Simulation summary

PBEsol on r2SCAN geometries gives Ga incorporated on the Zr sublattice (Ga(Zr)) in ZrB2 (P6/mmm, No. 191) (remark: not checked against measurements; may not be converged with the cell's size) a dissolution energy of Ga with elemental bulk Ga and Zr as reference states of 5.16 eV.

HSE06 ΔSCF on r2SCAN+rVV10 geometries predicts that a C atom (bonded to 3 H and Pt; C-Pt 1.99 Å) of intact adsorbed Pt(MeCp)Me3 on pristine (0001) facet of β-phase Si3N4 (coverage = 0.67/nm2) (remark: not checked against measurements; the surface is metastable, as it has a lower form; partly dissociated, with a bond stretched by over 18%; at best metastable, as a reacted form is lower) has a core-level C 1s binding-energy shift (relative to C bonded to 3 H and Pt in gaseous Pt(MeCp)Me3) of 1.71 eV.

binary-encounter-Bethe (BEB) theory on G0W0 levels//ωB97X-D3(BJ) predicts that gaseous Mg(NMe2) (name: (dimethylamido)magnesium) (remark: not checked against measurements) has an electron impact energy at maximum σ_ion of 62 eV.

HSE06-D3(BJ)//r2SCAN+rVV10 gives the etch step *PH2 + *PH → *P + PH3(g) (PH3 forming from PH2 and a neighbouring PH; once the site has reacted with 3 HF) on InP(110) at zero adsorbate coverage (simulation cell with a 1.47 nm² cross-section parallel to the surface) (remark: not checked against measurements; a higher saddle may lie on the way; the initial surface may have a lower form; the reference surface relaxed to a lower form; the saddle covers only a later part of the step; the saddle covers only part of the step) a reverse reaction barrier with the products still adsorbed of 0.40 eV.

TASK on r2SCAN geometries predicts that heavily Hf-doped GaN (P6₃mc) at a doping level of 6.1×10²⁰ cm⁻³ (1.39% of Ga replaced) (periodically repeated neutral dopants, lattice constants fixed at the undoped r2SCAN values, no SOC) (remark: not checked against measurements) has an E_F − E_C (undoped host with the same number of electrons in jellium) of 0.947 eV.

HSE06 on r2SCAN geometries gives the O atom (of those within 4 Å) whose 1s level changes most at an O vacancy holding two H (charge 0) in amorphous 3:2:1 indium-gallium-zinc oxide (remark: such values missed their lab check; a learned potential made the glass; some sites include a lasting rearrangement of the glass) a mean abs(C_Q) of ¹⁷O over 8 sites of 3.16 MHz, a lowest absolute value of C_Q(¹⁷O) across 8 sites of 1.12 MHz, a maximum magnitude of the ¹⁷O quadrupolar coupling constant C_Q over 8 sites of 4.99 MHz and a 1σ variation over 8 sites in the unsigned ¹⁷O NMR quadrupolar coupling C_Q of 1.54 MHz.

rev-vdW-DF2 gives the band of the Si-O stretch of OH bonded to Si (mixed with the motion of the slab's own bonds; the higher in wavenumber of 2 such; one mode per cell) at the reacting site after the step Mg-O-H* + HfCl4 → Mg-O-HfCl3* + HCl (earlier: MgCp2 binds at O-H and loses Cp as CpH, then H2O replaces the grafted group's Cp with OH, releasing CpH) on α-cristobalite SiO2(101) surface with 4.9 single silanol groups per nm² (cell covering 1.6 square nanometres) (remark: not checked against measurements; the product may have lower forms) an infrared intensity I_⊥ (per cell, field perpendicular to the surface plane) of 6.8 km/mol.

RPBE on rescaled r2SCAN geometries gives He bound to the N vacancy in HfN (Fm-3m, No. 225) (He adjacent to 3 Hf and 3 N, E_f(vacancy) included, reference states: He gas for the solute, pure N for the removed atom) (remark: not checked against measurements) an E_sol (no ZPE) of 6.30 eV and a ZPE-corrected solution energy (ZPE from r2SCAN) of 6.41 eV.

rev-vdW-DF2 on r2SCAN+rVV10 geometries gives one Ne atom in MgAl2O4 (amorphous) (site of lowest insertion energy in one supercell, nearest atom of the unperturbed glass 2.49 Å from its center, tightest contact Ne–Mg 2.50 Å) (remark: not checked against measurements; a learned potential made the glass) an E_sol (vs. free gas, < 0 if bound) of 0.19 eV.

r2SCAN+rVV10 predicts that the reaction Si-O + HBr → Si-Br + H-O of one molecule with one Si-O bond in amorphous Si36F8O68 representing fluorosilicate glass (SiOF) with 7 at.% F (single typical site: bond length 1.62 Å, Si under attack with 4 O neighbors, departing O with 2 Si neighbors and a bond angle of 142°) (remark: the glass is a bond-switching model; the highest of 2 saddles) has a change in zero-point energy from the isolated gas molecule and empty glass to the transition state of 0.01 eV.

B3LYP-D4/C-PCM predicts that the third transition state in the aqueous cleavage of the Ta-N bond of TaO(OH)2-NHTaO(OH)2 (a cluster model of the oxidised surface of a nitride of Ta) by HF2⁻ (3 further explicit waters, etchant at 1 mol/L, a path on which the metal first binds the new group; at this point: Ta-N breaks) has a tantalum–nitrogen separation along the bond to the leaving group of 3.409 Å and a magnitude of the imaginary wavenumber of 40 cm⁻¹.

ωB97M-V//ωB97X-D3(BJ) predicts that gaseous VHEt3⁻ (anion of: triethylhydridovanadium) has a lowest-energy spin multiplicity of 3.

HSE06-D3(BJ)//r2SCAN+rVV10 predicts that the etch reaction 1/2 La2O3(s) + 3 HCl(g) + NH3(g) → LaCl3(NH3)(g) + 1.5 H2O(g) of La2O3 (bulk) (P-3m1) (remark: only r2SCAN+rVV10 has a lab check's verdict; the last uptake includes an O atom's return to its site) has an overall energy of reaction per atom etched of -0.66 eV.

r2SCAN predicts that W incorporated on the In sublattice (W(In)) in Al3InP4 (P-43m, No. 215) (ordered phase of the alloy) (remark: the spin is unsure) has a number of singly occupied orbitals in the +2 charge state of 1, a number of singly occupied orbitals in the +1 charge state of 2, a number of singly occupied orbitals in the -1 charge state of 0.0, a W site-projected magnetic moment inside the PAW augmentation sphere, defect charge +2 of 0.82 Bohr magnetons and a W site-projected magnetic moment inside the PAW augmentation sphere, defect charge +1 of 1.55 Bohr magnetons.

HSE06-D3(BJ)//r2SCAN+rVV10 gives the etch reaction CdF2(s) + 2 HNMe2(g) → Cd(NMe2)2(g) + 2 HF(g) of CdF2 (bulk) (Fm-3m) (remark: only r2SCAN+rVV10 has a lab check's verdict) an overall energy of reaction per atom etched of 4.17 eV.

harmonic transition-state theory on r2SCAN+rVV10//rev-vdW-DF2 gives *CH3C(CH3)NCCH3 → *CH3C(CH3)N + *CH3C on the Al-terminated (10-11) facet of Ni2Al3 (remark: the same calculation in rev-vdW-DF2 missed its lab check on barriers) a decadic logarithm of the forward rate coefficient in s⁻¹ at 200 °C of 5.5, a decadic logarithm of the forward rate coefficient in s⁻¹ at 300 °C of 7.1, a decadic logarithm of the forward rate coefficient in s⁻¹ at 400 °C of 8.2 and a lg(k_rev/s⁻¹) at 300 °C, site-normalised, unit coverages of -9.8.